Computed values

Cd3Zn4Te7 (P1), Bi atom occupying a Te lattice site (BiTe) (site 3 of 7), site fraction 1/14 by AK13 → theoretical largest energy gap near the Fermi level 1.449 eV, theoretical energy gap between occupied and unoccupied states 0.000 eV
Sc2Ir6B (Fm-3m) by DFT-HSE06 → Poisson's ratio (Hill) 0.259, polycrystalline longitudinal elastic wave velocity vl 5.478 km s⁻¹, polycrystalline shear wave velocity 3.125 km s⁻¹, Debye characteristic temperature from elastic data 427.7 K
stannite-type Cu2HgSnTe4, Bi atom occupying a Sn lattice site (BiSn), site fraction 1/4 by DFT-PBEsol (remark: doubtful: the k-mesh, or the interpolation on it, may be too coarse) → lattice parameter a 6.246 Å, c-axis lattice parameter 12.25 Å
ScSe2 (C2/m), (001) facet, 20.9 Å thick film by TASK → VBM depth below vacuum 5.22 eV